bare Cu(100), ordered monolayer of the phosphonic acid C18H39O3P (R-PO(OH)2 → RPO3H* + ½ H2, R = octadecyl), 5.26 molecules per nm², 2 per cell by rev-vdW-DF2 (remark: this kind of calculation missed its lab check; a proton has passed between the heads, so the equation gives their average form) → monolayer thickness d between the uppermost atoms of the uncoated substrate and of the molecules, neglecting H 23.9 Å
OH-terminated α-Al₂O₃(0001) with a bridging OH density of 15.3 nm⁻², ordered monolayer of the aminosilane C22H49NSi (O-H* + R-SiMe2(NMe2) → O-SiMe2R* + HNMe2, R = octadecyl), Γ = 2.56 molecules nm⁻², 2/cell by rev-vdW-DF2 (remark: this kind of calculation missed its lab check) → monolayer thickness d between the uppermost atoms of the uncoated substrate and of the molecules, neglecting H 14.3 Å
clean TiO₂ anatase (101), ordered monolayer of the sulfonic acid C6H6O3S (R-SO3H → RSO3* + H*, R = phenyl, H* on a surface anion), Γ = 2.58 molecules nm⁻², 1/cell by rev-vdW-DF2 (remark: this kind of calculation missed its lab check) → monolayer thickness d between the uppermost atoms of the uncoated substrate and of the molecules, neglecting H 5.5 Å
bare W(110), ordered monolayer of the carboxylic acid C12H24O2 (R-COOH → RCOO* + ½ H2, R = undecyl), 4.72 molecules per nm², 1 per cell by rev-vdW-DF2 (remark: this kind of calculation missed its lab check) → monolayer thickness d between the uppermost atoms of the uncoated substrate and of the molecules, neglecting H 14.9 Å
pristine (0001) facet of Ru, ordered monolayer of the phosphonic acid C8H19O3P (R-PO(OH)2 → RPO3* + H2, R = octyl), Γ = 4.54 molecules nm⁻², 2/cell by rev-vdW-DF2 (remark: this kind of calculation missed its lab check) → monolayer thickness d between the uppermost atoms of the uncoated substrate and of the molecules, neglecting H 11.1 Å